Calculations on simple cubic barium bismuth oxide with LAK yield a density of states N(E) averaged over approximately E$_F$ ± 0.2 eV of 0.156 states/eV per atom.

Calculations on Al$_5$CoPt$_4$ in #123 (applied [001]–[100] shear of +4.5%) with DFT (PBEsol) yield a density of states N(E) averaged over approximately E$_F$ ± 0.2 eV of 0.379 states/eV per atom, a spin polarization near E$_F$ of 2.08 %, a max. atomic spin moment m$_s$ of 0.683 μ_B, an E$_{strain}$ of 8.330 meV atom⁻¹ and a shear stress of 4.209 GPa.

With DFT (PBEsol), we obtain for Al$_6$Ag$_2$NiMo in #38 (3 GPa) a density of states N(E) averaged over approximately E$_F$ ± 0.2 eV of 0.332 states/eV per atom.

With SCAN+rVV10, we obtain for Al8Sn in I4/mmm a density of states N(E) averaged over approximately E$_F$ ± 0.2 eV of 0.393 states/eV per atom.

Calculations on Ni$_3$Pd$_3$Mn$_2$ in #47 with vdW-DF-cx yield a density of states N(E) averaged over approximately E$_F$ ± 0.2 eV of 0.978 states/eV per atom, a spin polarization near E$_F$ of -10.15 % and a max. atomic spin moment m$_s$ of 3.461 μ_B.

Calculations on PtYP in #187 with r2SCAN meta-GGA yield a density of states N(E) averaged over approximately E$_F$ ± 0.2 eV of 0.359 states/eV per atom, a ⟨v$_F$⟩ of 5.591 10⁵ m/s, a G$_{Hill}$ of 56.65 GPa, a VRH Young's modulus of 149.6 GPa, an elastic constant C$_{11}$ of 257.8 GPa and an elastic constant C$_{12}$ of 155.2 GPa.

With DFT (PBEsol), we obtain for Nb$_4$Ta$_3$ in #160 a density of states N(E) averaged over approximately E$_F$ ± 0.2 eV of 1.411 states/eV per atom.

With r2SCAN meta-GGA, we obtain for Ni6ZnIn in P-6m2 a density of states N(E) averaged over approximately E$_F$ ± 0.2 eV of 0.832 states/eV per atom, a spin polarization near E$_F$ of -64.17 % and a max. atomic spin moment m$_s$ of 0.440 μ_B.

Calculations on In$_2$Ni$_3$ in #164 with DFT (PBEsol) yield a density of states N(E) averaged over approximately E$_F$ ± 0.2 eV of 0.815 states/eV per atom, a G$_{Hill}$ of 22.23 GPa, a VRH Young's modulus of 63.07 GPa, an elastic constant C$_{11}$ of 174.5 GPa, an elastic constant C$_{12}$ of 131.7 GPa and an elastic constant C$_{13}$ of 87.69 GPa.

With optB88-vdW, we obtain for Ga$_5$IrLa in #123 a density of states N(E) averaged over approximately E$_F$ ± 0.2 eV of 0.318 states/eV per atom.

Calculations on SrNbF6 in Fm-3m (-3.6% uniaxial strain along [110]) with WC yield a density of states N(E) averaged over approximately E$_F$ ± 0.2 eV of 1.774 states/eV per atom.

Calculations on Pt$_3$CrTi$_4$ in #123 (fixed Ti$_4$CrNi$_3$ cell) with MVS yield a density of states N(E) averaged over approximately E$_F$ ± 0.2 eV of 0.962 states/eV per atom.